Simulation summary

Q: What does r2SCAN-D4//ωB97X-D3(BJ) give for gaseous Co(CO)(NO)(N2) (name: carbonyl(dinitrogen)(nitrosyl)cobalt) (remark: not a one-electron transition, so may not be a spectrum's first strong band)?
A: The vertical ionization energy is 7.88 eV.

Task: estimate the ωB97M-V//ωB97X-D3(BJ) result for gaseous Ru(acac)2(CO)2 (name: bis(acetylacetonato)dicarbonylruthenium) (remark: not checked against measurements).
Answer: vertical ionization energy 7.94 eV, adiabatic ionisation energy 7.38 eV, adiabatic electron affinity (EA_a) 0.75 eV and anion VDE 2.41 eV

Q: What does ωB97M-V//ωB97X-D3(BJ) give for gaseous InH(NMe2) (name: (dimethylamido)hydridoindium) (remark: not checked against measurements)?
A: The vertical ionization energy is 7.58 eV, the adiabatic ionisation energy is 6.45 eV, the VEA is 1.16 eV, the adiabatic electron affinity (EA_a) is 1.67 eV and the anion VDE is 1.96 eV.

Q: What does PBE0-D3(BJ)//ωB97X-D3(BJ) give for gaseous InCl2(OMe) (name: dichloro(methoxo)indium) (remark: not checked against measurements)?
A: The vertical ionization energy is 10.21 eV, the adiabatic ionisation energy is 9.37 eV, the VEA is 0.90 eV, the adiabatic electron affinity (EA_a) is 2.13 eV and the anion VDE is 3.30 eV.

Task: estimate the PBE0-D3(BJ)//ωB97X-D3(BJ) result for gaseous SF2 (name: sulfur difluoride) (remark: not checked against measurements).
Answer: vertical ionization energy 10.16 eV and anion VDE 3.12 eV

Task: estimate the B2GP-PLYP-D3(BJ)//ωB97X-D3(BJ) result for gaseous TaH2F2 (name: difluorodihydridotantalum) (remark: not checked against measurements).
Answer: vertical ionization energy 8.32 eV, adiabatic ionisation energy 8.02 eV and VEA 0.23 eV

Task: estimate the PBE0-D3(BJ)//ωB97X-D3(BJ) result for gaseous MoCp2(NH2)2 (name: diamidobis(cyclopentadienyl)molybdenum) (remark: not checked against measurements).
Answer: vertical ionization energy 6.19 eV and AIE (cation rearranges) 5.77 eV

Q: What does PBE0-D3(BJ)//ωB97X-D3(BJ) give for gaseous NbI5 (name: niobium pentaiodide) (remark: not checked against measurements; includes a large, rough spin-orbit shift)?
A: The vertical ionization energy is 8.36 eV.

Q: What does CCSD(T)//ωB97X-D3(BJ) give for gaseous Al(iBu)2 (name: diisobutylaluminium) (remark: not checked against measurements)?
A: The vertical ionization energy is 6.61 eV, the VEA is 0.73 eV, the adiabatic electron affinity (EA_a) is 1.17 eV and the anion VDE is 1.40 eV.

Q: What does ωB97M-V//ωB97X-D3(BJ) give for gaseous Te(OEt)2 (name: diethoxotellurium) (remark: not checked against measurements)?
A: The vertical ionization energy is 8.15 eV, the adiabatic ionisation energy is 7.77 eV, the adiabatic electron affinity (EA_a) is 1.17 eV and the anion VDE is 2.88 eV.

Task: estimate the PBE0-D3(BJ)//ωB97X-D3(BJ) result for gaseous Ni(CO)2(PF3) (name: dicarbonyl(trifluorophosphine)nickel) (remark: not checked against measurements; the double hybrid and the other functionals disagree).
Answer: vertical ionization energy 8.47 eV and adiabatic ionisation energy 7.81 eV

Task: estimate the B2GP-PLYP-D3(BJ)//ωB97X-D3(BJ) result for gaseous SiHMe2Cl (name: chlorodimethylsilane) (remark: not checked against measurements).
Answer: vertical ionization energy 10.78 eV and adiabatic ionisation energy 10.05 eV

Task: estimate the ωB97M-V//ωB97X-D3(BJ) result for gaseous C3H8 (name: propane) (remark: unsure, as CCSD(T) disagrees).
Answer: vertical ionization energy 11.73 eV

Task: estimate the CCSD(T)//ωB97X-D3(BJ) result for gaseous ZnH(iPr) (name: hydrido(isopropyl)zinc) (remark: not checked against measurements).
Answer: vertical ionization energy 9.04 eV and adiabatic ionisation energy 8.42 eV

Task: estimate the PBE0-D3(BJ)//ωB97X-D3(BJ) result for gaseous SiF2(OtBu) (name: (tert-butoxo)difluorosilicon) (remark: not checked against measurements).
Answer: vertical ionization energy 9.00 eV, adiabatic ionisation energy 7.53 eV, VEA 0.93 eV, adiabatic electron affinity (EA_a) 1.83 eV and anion VDE 2.76 eV

Q: What does B2GP-PLYP-D3(BJ)//ωB97X-D3(BJ) give for gaseous WHF5 (name: pentafluorohydridotungsten) (remark: not checked against measurements)?
A: The vertical ionization energy is 12.79 eV, the AIE (cation rearranges) is 8.95 eV, the VEA is 2.11 eV, the adiabatic electron affinity (EA_a) is 3.04 eV and the anion VDE is 3.58 eV.

Task: estimate the B2GP-PLYP-D3(BJ)//ωB97X-D3(BJ) result for gaseous CoCl2 (name: cobalt dichloride) (remark: not checked against measurements).
Answer: vertical ionization energy 10.70 eV, adiabatic ionisation energy 10.62 eV and VEA 2.67 eV

Task: estimate the ωB97M-V//ωB97X-D3(BJ) result for gaseous SiMe3I (name: iodotrimethylsilane) (remark: not checked against measurements).
Answer: vertical ionization energy 9.11 eV and adiabatic ionisation energy 8.76 eV

Q: What does r2SCAN-D4//ωB97X-D3(BJ) give for gaseous W(NtBu)2(NMe2) (name: bis(tert-butylimido)(dimethylamido)tungsten) (remark: not checked against measurements)?
A: The vertical ionization energy is 7.01 eV, the adiabatic ionisation energy is 6.41 eV, the VEA is 0.85 eV, the adiabatic electron affinity (EA_a) is 1.07 eV and the anion VDE is 1.10 eV.

Task: estimate the PBE0-D3(BJ)//ωB97X-D3(BJ) result for gaseous CoCp(CO) (name: carbonyl(cyclopentadienyl)cobalt).
Answer: vertical ionization energy 7.44 eV

Q: What does B2GP-PLYP-D3(BJ)//ωB97X-D3(BJ) give for gaseous Cu(hfac) (name: (hexafluoroacetylacetonato)copper) (remark: not checked against measurements; the double hybrid and the other functionals disagree)?
A: The vertical ionization energy is 10.08 eV and the adiabatic ionisation energy is 9.60 eV.

Q: What does PBE0-D3(BJ)//ωB97X-D3(BJ) give for gaseous Ru(cod)(CO)2 (name: dicarbonyl(1,5-cyclooctadiene)ruthenium) (remark: not checked against measurements)?
A: The vertical ionization energy is 7.40 eV, the adiabatic ionisation energy is 6.33 eV, the VEA is 0.82 eV, the adiabatic electron affinity (EA_a) is 1.16 eV and the anion VDE is 1.57 eV.

Q: What does B2GP-PLYP-D3(BJ)//ωB97X-D3(BJ) give for gaseous IO2 (name: iodine dioxide) (remark: not checked against measurements)?
A: The vertical ionization energy is 10.55 eV, the adiabatic ionisation energy is 10.54 eV, the VEA is 2.20 eV, the adiabatic electron affinity (EA_a) is 2.44 eV and the anion VDE is 2.43 eV.

Q: What does CCSD(T)//ωB97X-D3(BJ) give for gaseous NbF5 (name: niobium pentafluoride) (remark: not checked against measurements)?
A: The vertical ionization energy is 15.27 eV, the adiabatic ionisation energy is 13.28 eV, the VEA is 1.18 eV, the adiabatic electron affinity (EA_a) is 1.90 eV and the anion VDE is 2.58 eV.

Task: estimate the B2GP-PLYP-D3(BJ)//ωB97X-D3(BJ) result for gaseous Co(CO)(NO) (name: carbonyl(nitrosyl)cobalt) (remark: not a one-electron transition, so may not be a spectrum's first strong band).
Answer: vertical ionization energy 7.39 eV

Q: What does B2GP-PLYP-D3(BJ)//ωB97X-D3(BJ) give for gaseous MoCl5(NMe3) (name: pentachloro(trimethylamine)molybdenum) (remark: not checked against measurements)?
A: The vertical ionization energy is 8.10 eV, the adiabatic IP (cation fragments into a weakly bound complex) is 8.28 eV, the VEA is 3.34 eV, the adiabatic electron affinity (EA_a) is 3.68 eV and the anion VDE is 3.80 eV.

Q: What does r2SCAN-D4//ωB97X-D3(BJ) give for gaseous SnMe2(NH2)2 (name: diamidodimethyltin) (remark: not checked against measurements)?
A: The vertical ionization energy is 8.19 eV and the adiabatic ionisation energy is 7.68 eV.

Q: What does r2SCAN-D4//ωB97X-D3(BJ) give for gaseous MoH(CO)4 (name: tetracarbonylhydridomolybdenum) (remark: not checked against measurements)?
A: The vertical ionization energy is 8.19 eV, the adiabatic ionisation energy is 7.48 eV, the VEA is 2.18 eV, the adiabatic electron affinity (EA_a) is 3.06 eV and the anion VDE is 3.32 eV.

Q: What does CCSD(T)//ωB97X-D3(BJ) give for gaseous GeHMeCl2 (name: dichloro(methyl)germane) (remark: not checked against measurements)?
A: The vertical ionization energy is 11.16 eV, the adiabatic ionisation energy is 10.70 eV, the adiabatic electron affinity (EA_a) is 0.69 eV and the anion VDE is 2.78 eV.

Q: What does ωB97M-V//ωB97X-D3(BJ) give for gaseous HfMe(OMe) (name: methoxo(methyl)hafnium) (remark: not checked against measurements)?
A: The vertical ionization energy is 6.61 eV, the adiabatic ionisation energy is 6.27 eV, the VEA is 0.11 eV, the adiabatic electron affinity (EA_a) is 0.23 eV and the anion VDE is 0.30 eV.

Q: What does CCSD(T)//ωB97X-D3(BJ) give for gaseous SnFBr (name: bromofluorotin) (remark: not checked against measurements)?
A: The vertical ionization energy is 10.31 eV, the adiabatic ionisation energy is 10.16 eV, the VEA is 1.23 eV, the adiabatic electron affinity (EA_a) is 1.42 eV and the anion VDE is 1.56 eV.

Task: estimate the ωB97M-V//ωB97X-D3(BJ) result for gaseous InCl2(Me-amd) (name: dichloro(N,N'-dimethylacetamidinato)indium) (remark: not checked against measurements).
Answer: vertical ionization energy 8.49 eV, adiabatic ionisation energy 8.10 eV, adiabatic electron affinity (EA_a) 1.07 eV and anion VDE 2.54 eV